Q: What does DFT (PBEsol) give for a neutral Mn vacancy in Cs2MnF2Cl4 (I4/mmm) (36-atom cell) (remark: doubtful: the moment doesn't fit the electron count, so bands are partly filled on this k-mesh)?
A: The net spin moment of the cell is 10.18 μB and the largest spin moment on one atom is 2.522 μB.

Task: estimate the HSE06 hybrid DFT result for F substituting for O in CaMn7O12 (Im-3) (8.33% F) (remark: not the ground state).
Answer: net spin moment of the cell 28 μB and largest spin moment on one atom 3.620 μB

Q: What does MS0 give for the point defect Ir_In in beta-indium monoselenide (P63/mmc) (1-in-16 replacement) (remark: doubtful)?
A: The net spin moment of the cell is 0.222 μB and the largest spin moment on one atom is 0.128 μB.

Q: What does r²SCAN+D3(BJ)-ATM give for the point defect Se_I in tetragonal Rb2N3I (P4/mbm) (1-in-8 replacement)?
A: The net spin moment of the cell is 1 μB and the largest spin moment on one atom is 0.836 μB.

Task: estimate the r²SCAN+D3(BJ) result for the point defect Zn_Ga (site 2 of 8) in trigonal ordered GaSe0.625S0.375 (P3m1) (1-in-24 replacement) (remark: doubtful).
Answer: net spin moment of the cell 0.125 μB and largest spin moment on one atom 0.014 μB

Task: estimate the r²SCAN+rVV10 result for the point defect Cd_Tl in trigonal TlHgCsCl6 (P312) (1-in-6 replacement).
Answer: net spin moment of the cell 1 μB and largest spin moment on one atom 0.080 μB

Task: estimate the r²SCAN+rVV10 result for Sn substituting for P (4-fold site) in Sr2Zn2P3 (P-1) (1 in 12) (remark: doubtful).
Answer: net spin moment of the cell 0.222 μB and largest spin moment on one atom 0.038 μB

Q: What does r²SCAN+D4 give for the point defect V_In× (site 2 of 2) in monoclinic Al3GaIn2N6 (Pm) (periodic cell with 24 atoms)?
A: The net spin moment of the cell is 3 μB and the largest spin moment on one atom is 0.651 μB.

Q: What does DFT (PBEsol) give for the point defect Se_Ag× in cubic VAg3Se4 (P-43m) (periodic cell with 32 atoms)?
A: The net spin moment of the cell is 0.997 μB and the largest spin moment on one atom is 0.249 μB.

Q: What does r2SCAN meta-GGA give for the point defect V_K× in rhombohedral HgK2Cs2As2 (R-3m) (periodic cell with 28 atoms)?
A: The net spin moment of the cell is 1 μB and the largest spin moment on one atom is 0.097 μB.

Task: estimate the r²SCAN+rVV10 result for the point defect Br_O in cubic nickel(II) oxide (NiO) (Fm-3m) (1-in-16 replacement) (remark: not the ground state).
Answer: net spin moment of the cell 31 μB and largest spin moment on one atom 1.702 μB

Q: What does optB88-vdW give for rhombohedral Al11NaN12 (R3) (pair in the far arrangement) (remark: doubtful: the cell, or its vacuum, may be too small for this result)?
A: The net spin moment of the cell is 0.003 μB.